Compound	Theory	Valence offset (film less substrate) [eV]	Conduction offset (film less substrate) [eV]
cubic Li$_{2}$S(111)/monoclinic BaO$_{2}$H$_{2}$(001)	r2SCAN+rVV10 with HSE06 band edges	1.59	-0.561